r2SCAN meta-GGA gives Ti at the Σ9 (221)[1-10] symmetric tilt grain boundary in bcc Mo (most stable site, one solute atom per 0.89 nm²) a r_min(Ti–Mo) measured from the solute of 2.73 Å, a q_Bader of the Ti solute of 1.27 e and a site volume of the Ti solute from Voronoi tessellation of 19.2 Å3.